DFT results

We ran harmonic transition-state theory on optB88-vdW//rev-vdW-DF2 on the reaction CHCHCHCHCHC* → CCHCHCHCHC* + H* on Al/Ru-terminated RuAl(110) (remark: the same calculation in rev-vdW-DF2 missed its lab check on barriers) and found that its log10(k$_{f}$/s⁻¹) at 200 °C is 9.5, its log10(k$_{f}$/s⁻¹) at 300 °C is 10.3, its log10(k$_{f}$/s⁻¹) at 400 °C is 10.8 and its log10 of the site-normalized backward rate constant in s⁻¹ at unit coverages, 300 °C is 6.8.